Density, by material and method

Na2Ga2GeS6 (Fdd2)
- calculated, r2SCAN+rVV10: 2.93 g/cm³
- calculated, r²SCAN: 2.86 g/cm³
- measured: 2.944 g/cm³ (orthorhombic, from X-ray cell)

MgMnSi2O6 (P21/c)
- calculated, r2SCAN+U: 3.56 g/cm³
- measured: 3.6 g/cm³ (kanoite, calculated from X-ray cell, natural Mn1.02Mg0.88Fe0.10)
- measured: 3.66 g/cm³ (kanoite)

PSBr3 (Pa-3)
- calculated, r2SCAN+D4: 3.23 g/cm³
- measured: 2.85 g/cm³ (290 K)
- measured: 2.87 g/cm³
- measured: 2.99 g/cm³ (cubic, calculated from lattice constant, X-ray density)

UPb3 (Pm-3m)
- calculated, r²SCAN: 12.44 g/cm³
- measured: 12.93 g/cm³ (L12, X-ray density, X-ray powder diffraction)
- measured: 12.98 g/cm³ (AuCu3 type, calculated from X-ray lattice constant)